Computed values

[PBE] Cu2CdGeTe4 (space group C2, monoclinic), P at the Te position (site 1 of 2), biaxial ε_∥ = +0.75% on (110), doping level 1/20: calculated ε(lowest unoccupied) − ε(highest occupied) = 0.000 eV
[LDA] Al8Te4SeS3, neutral Se on the Te site (site 1 of 2) in a sheet, 32-atom supercell, elemental reference states (remark: doubtful: it includes the strain energy of another functional's geometry): E_form = -0.87 eV
[r2SCAN] Ta2C, (10-10) slab, roughly 8 angstroms thick: WF = 3.73 eV
[r2SCAN] B2TaNbO8 (space group I-4m2, tetragonal) (remark: doubtful): conduction-band effective mass = 4.83 m0
[PBEsol] Sc2GaN3 (space group P-3m1), (10-10) surface, 10.8 Å film: surface energy = 2.85 J m-2
[PBEsol] Co4Sb3AsS4 (space group R3, rhombohedral): reciprocal of the direction-averaged inverse hole effective mass = 0.492 m0, E_mix (ref. CoSbS and CoAsS, both P213) = 18.74 meV/atom
[PBEsol] Co2PdNi3 (space group P3m1, trigonal), -3% biaxial strain in the (0001) plane: DOS near E_F (about ±0.4 eV) = 1.178 states/eV per atom, spin polarization ratio near the Fermi energy = -64.03 %, maximum local spin moment = 1.728 μ_B
[PBEsol] AgBa3N (space group P6_3/mmc, hexagonal) (remark: doubtful): DOS near E_F (about ±0.4 eV) = 0.763 states/eV per atom
[PBE] MnFeGe2 (space group P2_1, monoclinic): DOS near E_F (about ±0.2 eV) = 0.696 states/eV per atom, spin polarization ratio near the Fermi energy = -64.47 %, maximum local spin moment = 1.956 μ_B
[vdW-DF2] Sn3PbSeS3 (space group P4/mmm, tetragonal): shear modulus (VRH average) = 25.66 GPa, modulus of elasticity (Hill average) = 64.23 GPa, Poisson's ratio (Hill) = 0.252, v_L (polycrystal) = 3.885 km/s, polycrystalline transverse sound velocity = 2.238 km/s, Θ_D (elastic) = 238.3 K
[r2SCAN] MgZn5O6 (space group P2): unit cell dimension a = 4.561 Å, lattice constant b = 4.557 Å, cell parameter along the c axis = 7.213 Å
[PBE+D3(BJ)] W3MoS4Se4 (space group P3m1): unit cell dimension a = 3.213 Å, cell parameter along the c axis = 24.93 Å
[LDA] CdMgBr2I2 (space group Pmm2, orthorhombic), Se at the I position (next to 2 Cd), on 1 of 8 sublattice sites: substitution energy = 1.94 eV
[LDA] ordered Hf0.75Ti0.25C (space group R-3m, rhombohedral), neutral vacancy on the C sublattice (next to 6 Hf), supercell size: 32 atoms: average outward displacement of the defect's nearest neighbors = 0.064 Å, displacement d_max of the most displaced host atom = 0.068 Å
[PBEsol] Zr2TiNiSi4 (space group Pm, monoclinic), Ga at the Si position (10-fold site), 25% Ga-doped: DOS near E_F (about ±0.4 eV) = 0.548 states/eV per atom
[PBE+D3(BJ)] Mg3ZnSi4O12 (space group C2, monoclinic) (remark: doubtful: it includes the strain energy of another functional's geometry): ΔE_f = -2.67 eV atom⁻¹